Task: estimate the PBEsol result for SrLa2SnO6 in R-3 (-3% uniaxial strain along [11-20]).
Answer: energy relative to the unstrained cell 6.326 meV/atom and uniaxial stress, positive in tension -4.228 GPa

Task: estimate the PBEsol result for Br₄I₂K₂LiSc in I4/m, tetragonal (+1.5% (110) biaxial strain, out-of-plane dimension fixed).
Answer: energy relative to the unstrained cell 1.875 meV/atom and mean in-plane stress, positive in tension 0.618 GPa

Q: What does MS0 give for H₂RbSi in C2, monoclinic (+2% equibiaxial strain in (100))?
A: The energy relative to the unstrained cell is 1.062 meV/atom and the mean in-plane stress, positive in tension is 0.380 GPa.

Q: What does r²SCAN give for N₆Zn in C2, monoclinic (+2% uniaxial deformation along [100])?
A: The energy relative to the unstrained cell is 0.323 meV/atom and the uniaxial stress, positive in tension is 0.378 GPa.

Task: estimate the MACE-MPA-0 (machine-learned potential) result for epsilon1-tricopper germanide (-1.5% uniaxial deformation along [001]).
Answer: energy relative to the unstrained cell 1.023 meV/atom and uniaxial stress, positive in tension -1.726 GPa

Q: What does r²SCAN give for cubic BZO in Pm3̄m, cubic (shear strain of +1.5% between the [110] and [001] directions)?
A: The energy relative to the unstrained cell is 0.950 meV/atom and the shear stress is 1.365 GPa.

Task: estimate the SevenNet-l3i5 (machine-learned potential) result for AlGaI₈Li₂ in C2, monoclinic (-1.5% uniaxial deformation along [001]).
Answer: energy relative to the unstrained cell 0.147 meV/atom and uniaxial stress, positive in tension -0.071 GPa

Q: What does PET-MAD-S 1.6 (machine-learned potential) give for rock-salt niobium(IV) carbide in Fm3̄m, cubic (+1.5% uniaxial deformation along [111])?
A: The energy relative to the unstrained cell is 1.317 meV/atom and the uniaxial stress, positive in tension is 2.663 GPa.

Task: estimate the PBEsol result for MgPb₂Se₃ in P3̄m1, trigonal (-2.4% equibiaxial strain in (0001)).
Answer: energy relative to the unstrained cell 8.009 meV/atom and mean in-plane stress, positive in tension -2.103 GPa

Task: estimate the GFN1-xTB (tight binding) result for BGa₃P₄ in R3m, rhombohedral (under uniaxial strain of +2% in the [0001] direction, other dimensions fixed).
Answer: energy relative to the unstrained cell 4.180 meV/atom and uniaxial stress, positive in tension 3.289 GPa

Q: What does r²SCAN give for zinc orthosilicate phase III (-0.5% equibiaxial strain in (010))?
A: The energy relative to the unstrained cell is 0.234 meV/atom and the mean in-plane stress, positive in tension is -0.615 GPa.

Task: estimate the r²SCAN result for Ag₂AuF₆Na₃ in C2/m, monoclinic (-1.6% equibiaxial strain in (001)).
Answer: energy relative to the unstrained cell 1.395 meV/atom and mean in-plane stress, positive in tension -0.978 GPa

Task: estimate the WC result for orthorhombic CuO₂Sr (-3% (010) biaxial strain, out-of-plane dimension fixed).
Answer: energy relative to the unstrained cell 19.20 meV/atom and mean in-plane stress, positive in tension -7.946 GPa

Task: estimate the PBEsol result for K₂Rb₂SSe in Pmn2₁, orthorhombic (+1% (010) biaxial strain, out-of-plane dimension fixed).
Answer: energy relative to the unstrained cell 0.959 meV/atom and mean in-plane stress, positive in tension 0.450 GPa

Q: What does LDA give for GePTe₃ in R3̄, rhombohedral (-1.5% equibiaxial strain in (0001))?
A: The energy relative to the unstrained cell is 3.856 meV/atom and the mean in-plane stress, positive in tension is -1.521 GPa.

Q: What does MACE-MPA-0 (machine-learned potential) give for MoO₈V₂ in Cmm2, orthorhombic (-1% uniaxial deformation along [100])?
A: The energy relative to the unstrained cell is 0.791 meV/atom and the uniaxial stress, positive in tension is -1.769 GPa.